{"compound": "tetragonal CoCr2B2", "space_group": "No. 127", "system": "(101) facet, film thickness 5.2 Å", "method": "r2SCAN+rVV10", "magnetization M [μB per atom]": 1.0}
{"compound": "NiFeCaAs2", "system": "(100)-cut slab, roughly 8 Å in thickness, outermost As sites occupied by Bi", "method": "HSE", "magnetization M [μB per atom]": 0.6}
{"compound": "rhombohedral CrI3", "space_group": "No. 148", "method": "rVV10", "magnetization M [μB per atom]": 0.8, "measured": "saturation moment per atom = 0.775 μB (BiI3 type)"}
{"compound": "tetragonal Fe4Ir3", "space_group": "No. 139", "method": "r²SCAN", "magnetization M [μB per atom]": 1.9}
{"compound": "monoclinic Ni2TiNa2S4", "space_group": "No. 12", "system": "(010) facet, film thickness 5.2 Å", "method": "r²SCAN", "magnetization M [μB per atom]": 0.3}
{"compound": "orthorhombic NiCo4Ru", "space_group": "No. 38", "system": "(110) facet, film thickness 6.4 Å", "method": "GGA-PBEsol", "magnetization M [μB per atom]": 1.2}
{"compound": "MnSeF", "space_group": "P3m1", "system": "sheet, 3 layers", "method": "LDA+U", "magnetization M [μB per atom]": 1.4}
{"compound": "MnAuO3", "space_group": "P21/m", "system": "(100) surface, 8.9 Å film", "method": "r2SCAN+rVV10", "remark": "not the ground state", "magnetization M [μB per atom]": 0.8}
{"compound": "Ba2PtNi", "space_group": "R3m", "system": "(11-20) surface, 8.6 Å film", "method": "GGA-PBEsol", "magnetization M [μB per atom]": 0.0}
{"compound": "MgLa2IrO6", "space_group": "P21/c", "system": "(010) surface, 5.6 Å film", "method": "GGA-PBEsol", "magnetization M [μB per atom]": 0.1}
{"compound": "monoclinic WNiO4", "space_group": "No. 14", "method": "PBEsol+U", "magnetization M [μB per atom]": 0.3}
{"compound": "tetragonal NiPtCoFe", "space_group": "No. 119", "system": "(100) facet, film thickness 5.5 Å", "method": "HISS", "remark": "doubtful: the cells may be in different spin or electronic states, so their differences needn't come from the stated change", "magnetization M [μB per atom]": 1.7}
{"compound": "rhombohedral CrRbSe2", "space_group": "No. 160", "method": "r2SCAN+rVV10", "magnetization M [μB per atom]": 0.8}
{"compound": "B2 AlGd", "system": "(110) facet, film thickness 7.6 Å", "method": "r²SCAN", "magnetization M [μB per atom]": 3.9}
{"compound": "cubic AlZnCoRh", "space_group": "No. 216", "system": "(110) facet, film thickness 4.1 Å", "method": "DFT-LDA", "magnetization M [μB per atom]": 0.3}
{"compound": "trigonal NiPdCo4", "space_group": "No. 156", "system": "(11-20) facet, film thickness 3.8 Å", "method": "GGA-PBEsol", "magnetization M [μB per atom]": 1.4}
{"compound": "ZrMoO4", "space_group": "I41/amd", "system": "(110) surface, 5.3 Å film", "method": "r²SCAN", "magnetization M [μB per atom]": 0.3}
{"compound": "Ru4Ir4Co", "system": "(100) film, about 8 Å thick (on the ordered crystal's own axes)", "method": "GGA-PBEsol", "magnetization M [μB per atom]": 0.1}
{"compound": "monoclinic VCaRbI2Cl4", "space_group": "No. 5", "method": "GGA-PBEsol", "magnetization M [μB per atom]": 0.2}
{"compound": "monoclinic Ir8Fe3", "space_group": "No. 12", "system": "(100) facet, film thickness 4.1 Å", "method": "GGA-PBEsol", "magnetization M [μB per atom]": 0.7}
{"compound": "Co3Nb", "system": "(0001)-cut slab, slab thickness of about 14 Å", "method": "r²SCAN", "magnetization M [μB per atom]": 0.5}
{"compound": "tetragonal WFeO4Cl", "space_group": "No. 129", "method": "vdW-DF-cx", "remark": "not the ground state", "magnetization M [μB per atom]": 0.7}
{"compound": "tetragonal VSiSb", "space_group": "No. 129", "system": "(100) facet, film thickness 3.5 Å", "method": "r²SCAN", "magnetization M [μB per atom]": 0.7}
{"compound": "cubic ReRb2Br6", "space_group": "No. 225", "system": "(111) facet, film thickness 12.1 Å", "method": "revTPSS", "remark": "not the ground state", "magnetization M [μB per atom]": 0.3}